Calculated properties

Compound	Symmetry	System	Functional	Remark	Result
amorphous Zn2SiO4 network	-	reaction Zn-O + HF → Zn-F + H-O of one molecule with one Zn-O bond, for a single typical 1.95 Å bond, target Zn 4-fold coordinated by O, leaving O attached to 1 Si and 2 Zn at 109° and 135° to the bond	r2SCAN+rVV10	a learned potential made the glass; other bonds change too; the attacked bond doesn't fully break	ZPE-corrected minus uncorrected reaction energy (both measured from the free gas and the empty glass) 0.11 eV
La(NCO)3 → La(NCO)2 + NCO (gas phase)	-	-	r2SCAN-D4//ωB97X-D3(BJ)	not checked against measurements	BDE(0 K) 5.06 eV
(H2)_i in amorphous In–Ga–Zn–O (In:Ga:Zn = 5:1:3)	-	averaged over sites bordering voids	HSE06 (relaxed in HSE06)	a learned potential made the glass; not checked against measurements	minimum activation energy for a single H2 diffusion jump in the 0 charge state 1.06 eV
Mg1 Se8 Zn7	F-43m	Be replacing Mg (Be_Mg), chemically ordered alloy, growth conditions giving the lowest formation energy, Δμ(Be) = -0.17 eV, Δμ(Mg) = -1.24 eV with respect to elemental Be and Mg	r2SCAN with HSE06 band edges	not checked against measurements	defect formation energy of the +2 charge state for EF at the valence band edge 0.70 eV; defect formation energy of the 0 charge state for EF at the valence band edge -0.02 eV; formation energy with the Fermi level at midgap -0.02 eV
dissociation of adsorbed HCOOH to adsorbed HCO and OH on the Ru(0001) surface with CH2CHCH2 preadsorbed at a coverage of 2.9 nm⁻²	-	in-plane cell area 1.02 nm²	optB88-vdW//rev-vdW-DF2	not checked against measurements; an adsorbed state may be short-lived	ΔEr (each adsorbed species calculated separately) -0.43 eV
gaseous ReMe4	-	name: tetramethylrhenium	G0W0@ωB97X-D3(BJ)//ωB97X-D3(BJ)	not checked against measurements	binding energy of the occupied level numbered 7 from the HOMO, degenerate sets counted once 11.4 eV; binding energy of the occupied level numbered 8 from the HOMO, degenerate sets counted once 13.5 eV; binding energy of the occupied level numbered 9 from the HOMO, degenerate sets counted once 14.0 eV; binding energy of the occupied level numbered 10 from the HOMO, degenerate sets counted once 21.6 eV
F_i defect in amorphous In-Ga oxide, cation ratio In:Ga = 3:1	-	-	HSE06 (relaxed in HSE06)	a learned potential made the glass; not checked against measurements; a lower hop is often missed; one hop doesn't show how mobile it is	SD of the lowest hop barrier over sites, F hopping at charge -1 0.44 eV
C_2O≡Si• near the interface of SiO2 on 3C-SiC(001)	-	0.8 Å into the 3C-SiC from interface 1, total charge 0, reaction: Si• + H2 → Si-H + H	RPBE	one path at one site in one model; the reactants have a lower arrangement; the same calculation in HSE06 missed its lab check	relative energy of the initial state (zero: separated neutral dangling bond and H2 gas molecule) 1.01 eV
5.8 HF nm⁻² on initially bare hexagonal La2O3(0001)	-	removal of one surface atom as H2O(g), surface area of 1.20 nm² per cell	RPBE//r2SCAN+rVV10	not checked against measurements; a rebuilt layer, which a real surface needn't reach; an upper bound	energy required for removal at the least strongly held site found, any ligands being taken from the surface 1.51 eV
Ni2 Si1	Pnma	migration of the He interstitial, direction of minimum diffusion coefficient: [100]	RPBE + harmonic transition-state theory on rescaled r2SCAN geometries and vibrations	not checked against measurements; an unconverged hop may be higher; most of the impurity would be trapped at vacancies, so a measured diffusivity would be lower	log₁₀ D (D in m²/s) at 100 °C -14.5; log₁₀ D (D in m²/s) at 400 °C -10.7; log₁₀ D (D in m²/s) at 800 °C -9.1; diffusion activation energy Q (from the slope of the Arrhenius plot at 400 °C) 0.60 eV; common logarithm of the diffusion frequency factor D₀ in m²/s at 400 °C -6.2
a 2-atom Ti cluster on hydroxylated monoclinic HfO2(-111), with 2.3 terminal OH and 2.3 bridging OH per nm²	-	lowest form found, including any reaction with the surface	rev-vdW-DF2	the same calculation in r2SCAN+rVV10 missed its lab check; it reacts with the surface, and a lower structure may well be missing	formation energy per atom with respect to bulk metal 1.82 eV; per-atom atomization energy of the supported cluster, to free atoms and the bare surface 3.56 eV
the reaction Ni(tmeda)Cl2* + Al* → Ni(tmeda)Cl* + AlCl* on Al/Ni-terminated NiAl(110) precovered with 12.2 Al per nm²	-	1.64 nm² cell, tmeda: tetramethylethylenediamine	RPBE//rev-vdW-DF2	the surface itself rearranges; the clean surface was searched harder than the layer; the clean surface's cell may differ in width	transition-state destabilization relative to the clean surface, both energies referenced to the gas (positive = less stable) -0.79 eV
cubic BAs	-	K replacing B (K_B)	DD-RSH-CAM	-	K–As nearest-neighbour bond length for charge +2 2.56 Å; distance of the K atom from the lattice site, charge +2 0.91 Å; K–As nearest-neighbour bond length for charge +1 2.44 Å; distance of the K atom from the lattice site, charge +1 1.00 Å; K–As nearest-neighbour bond length for charge 0 2.44 Å; distance of the K atom from the lattice site, charge 0 1.03 Å
zinc-blende ZnS	F-43m	Zn monovacancy neighboring an interstitial H atom (V_Zn–H_i), defect charge -1, point group C3v	r2SCAN meta-GGA	-	d(H–S) at the defect (64-atom host supercell, 1 k-point) 1.360 Å; net integrated spin magnetization 0 μ_B
monoclinic ZrO2	P21/c	Mn on Zr's site, charge +2, spin 1/2, about C1 symmetry, nucleus: Zr with 7 O at 2.03 to 2.33 Å, 3.94 Å from the atom with the most spin	PBEsol on HSE06 geometries	not checked against measurements; the ground state is unsure; may be spin-contaminated	⁹¹Zr nuclear quadrupole coupling constant (NQCC) -46.5 MHz
HfN	Fm-3m	free-standing 0.65 nm thick (111) film, 5 atomic layers, both faces Hf-terminated	RPBE on rescaled r2SCAN geometries	not checked against measurements	per-atom excess energy E_exc vs. bulk (0 K, extra atoms vs. Hf metal) 0.428 eV atom⁻¹; excess energy per unit nominal surface area at 0 K with metallic hafnium as the reference for surplus atoms 1.91 J m-2
first transition state in the aqueous cleavage of the Ge-Ge bond of GeH(GeH3)2-GeH3 (a cluster model of germanium) by acid hydrolysis with H3O⁺	-	3 further explicit waters, etchant at 1 mol/L, dissociative path; at this point: Ge-Ge breaks and H transfer	B3LYP-D4/C-PCM	-	length of the Ge–Ge bond to the leaving group 2.713 Å; absolute value of the imaginary frequency 1201 cm⁻¹
SiH4* → SiH3* + H* on the Si-terminated Mo3Si(110) surface with 3.0 CO/nm² preadsorbed	-	in-plane cell area 1.35 nm²	harmonic transition-state theory on RPBE//rev-vdW-DF2	-	log10 kf(200 °C) in s⁻¹ 11.2; log10 kf(300 °C) in s⁻¹ 11.6; log10 kf(400 °C) in s⁻¹ 11.9; 300 °C reverse rate constant per site at unit coverages, log10(k/s⁻¹) 12.8; log10 of the probability of reaction per impinging gas molecule at 300 °C, provided the layer does not block it 0.0
GaAs	F-43m	C on Ga's site at the As core of the Lomer edge dislocation, Burgers vector 1/2⟨110⟩, line along ⟨110⟩, glide plane (001), core structure: 5/7 ring, one defect per 16.0 Å of line	HSE06 on r2SCAN geometries	not checked against measurements; the crystal between the cell's cores is strongly sheared	stable q (core site, EF 47% of the way from VBM to CBM) 1 e; thermodynamically stable defect charge state in bulk, EF at 47% of the band gap above the VBM 1 e; (+1/0) transition level above the bulk valence band maximum for the defect in bulk material 1.20 eV; (0/-1) transition level above the bulk valence band maximum for the defect in bulk material 1.21 eV
a single Hf adatom on W(211)	-	-	transition-state theory on RPBE with PBEsol's prefactor	the same calculation in r2SCAN+rVV10 missed its lab check on barriers	single-path hopping rate in the most favorable direction at 25 °C 540 s⁻¹; single-path hopping rate in the most favorable direction at 100 °C 45000 s⁻¹; single-path hopping rate in the most favorable direction at 250 °C 7e+06 s⁻¹; single-path hopping rate in the most favorable direction at 400 °C 1.1e+08 s⁻¹
glassy SiO_x at x = 1.5 (Si44O66 structural model)	-	one triplet O2 molecule, energetically preferred site in one glass model, centered 2.99 Å from the nearest atom of the unperturbed network, closest approach O–O at 2.99 Å	r2SCAN on r2SCAN+rVV10 geometries	not checked against measurements; the glass is a bond-switching model; the search can miss sites where the gas takes an electron or reacts	dissolution energy (referenced to the free gas, negative if favorable) -0.09 eV
cubic Y2O3	Ia-3	N replacing O neighboring N replacing O (N_O–N_O), +1 charge state, S = 1/2, symmetry close to C2	PBEsol on HSE06 geometries	-	net unpaired spin on all nitrogen atoms combined 0.85 electrons; net unpaired spin on all oxygen atoms combined 0.04 electrons; net unpaired spin on all yttrium atoms combined 0.11 electrons
isolated AlN(10-10) slab of 6 cation planes built from the P6_3mc wurtzite phase	-	bare 3×2 supercell of 92 Å² with 1 Lu substituting for Al, dopants in cation layer 2 from the surface	r2SCAN+rVV10	not checked against measurements; the k-mesh can miss a band edge; 4f levels left out	dopant-side surface ionization potential 5.66 eV; IP (far surface) 5.85 eV; electron affinity (EA) at the face closest to the dopants 2.61 eV; depth of the conduction band minimum below the vacuum level of the far face 2.80 eV; theoretical band gap (counting any surface states) 3.05 eV
Si2N2O	Cmc21	N on O's site next to a vacancy of O, in its lowest form at each charge	HSE06 hybrid DFT	the supercell may bias an open shell's anisotropy; its two charges lie on unlike sites or axes; not checked against measurements	(+1/0) charge transition level above the VBM at -1.5% hydrostatic volume change 1.719 eV; CTL (+1/0) referenced to the valence band edge, -2% in-plane biaxial strain on (001) 1.422 eV; defect level E(+1/0) − Ev, uniaxially stressed along [100] to -1% strain 1.729 eV
AlN(10-10) surface with every top-layer Al capped by one NH2 and every top-layer N capped by one H	-	reaction N-AlCl2* + N2H4 → N-AlCl(NHNH2)* + HCl (co-reactant's ligand exchange; following N-H* + AlCl3 → N-AlCl2* + HCl; the grafted Al is bonded to one N and two NH2 of the surface), A = 0.93 nm² per surface cell	RPBE//r2SCAN+rVV10	r2SCAN+rVV10 missed its lab check on barriers; a higher saddle may lie on the way	activation energy (largest minimum-to-saddle rise) 1.00 eV; ETS − E(separated reactants) 1.01 eV
gaseous Pt(CO)2(PMe3)	-	name: dicarbonyl(trimethylphosphine)platinum	ωB97M-V//ωB97X-D3(BJ)	-	weight of the vertical-ionisation hole orbital outside the span of the occupied free-atom shells 4 %; root-mean-square radius of the orbital emptied on vertical ionisation 2.1 Å
initially bare Si(100), with buckled dimers (p(2×2)), then modified (added Br: 10.2 per nm²)	-	recoil ejection of Br from the surface, kick along the outward normal to the Br atom, which has 1 Br-Si bond to the surface and is outermost, 1.18 nm² cell at 0 K, one trajectory after a recoil of 3.014 eV, the departing fragment being the kicked atoms with any ligands that hung on them, less any that have broken away	r2SCAN molecular dynamics	-	local magnetic moment of the ejected fragment (atomic spheres) at 21.94 fs 0.00 μ_B; local magnetic moment of the ejected fragment (atomic spheres) at 41.2 fs 0.00 μ_B; local magnetic moment of the ejected fragment (atomic spheres) at 72.99 fs 0.00 μ_B; local magnetic moment of the ejected fragment (atomic spheres) at 112.74 fs 0.00 μ_B; local magnetic moment of the ejected fragment (atomic spheres) at 220.06 fs 0.06 μ_B; local magnetic moment of the ejected fragment (atomic spheres) at 295.57 fs 0.08 μ_B
polar orthorhombic (Pca21) Hf0.5Zr0.5O2 with Er on 6.25% of the cation sites and compensating vacancies on 1.56% of the O sites	-	(001) film at 0% biaxial strain, one quasi-random Hf15Zr15Er2O63 cell, uniform polarization reversal through the tetragonal structure	GGA-PBEsol	the same calculation in r2SCAN+rVV10 missed its lab check; real films switch at far lower fields	intrinsic coercive field from max. dE/dP along the path, forward switching 10.9 MV/cm; backward intrinsic coercive field (maximum-slope estimate from the switching path) 8.2 MV/cm
NH2/NH-terminated β-Si3N4(0001) (6.0 NH2 nm⁻², 6.0 NH nm⁻²)	-	band of the twist of CH2 bonded to two C (the higher in wavenumber of 2 such; one mode per cell) at the reacting site after the step Ru(chd)(CO)3 → Ru(chd)(CO)2* + CO (chd = 1,3-cyclohexadiene), in-plane cell area of 1.5 nm²	r2SCAN+rVV10	not checked against measurements; the product may have lower forms	IR intensity per cell from the dynamic dipole normal to the surface 0.0 km/mol
ligand redistribution ReF6(g) + Al(CH3)2Cl(g) → ReClF5(g) + Al(CH3)2F(g)	-	-	PW6B95-D3(BJ)//ωB97X-D3(BJ)	not checked against measurements; strong spin-orbit coupling is left out	ΔH of reaction at 298 K -19.7 kJ mol⁻¹
2H-MoS2	P63/mmc	Re on Mo's site next to Se on S's site, 2H polytype, at the measured lattice, charge +1, atom: Se with 1 Re at 2.50 Å, 2 Mo at 2.52 Å and 7 S at 3.16 to 3.22 Å, part of the defect	PBEsol ΔSCF on r2SCAN geometries	such values missed their lab check, which had only other elements	ΔEB(Se 3d) relative to Se_S (q = 0) 0.64 eV
c-In2O3	-	Rh replacing In (Rh_In), charge +2, spin 1, on the In site with 6 O at a mean 2.18 Å, about Ci symmetry, nucleus: In with 6 O at 2.10 to 2.45 Å, 3.39 Å from the atom with the most spin, mean of 2 alike	PBEsol on HSE06 geometries	the isotropic part lacks core polarization	isotropic hyperfine coupling constant a_iso for ¹¹⁵In 20.1 MHz; ¹¹⁵In dipolar hyperfine coupling T (A∥ = A_iso + 2T) 3.42 MHz